When AuBO₂ (space group R3̄m, no. 166) is calculated with HSE06, the calculated energy gap is 0.0 eV.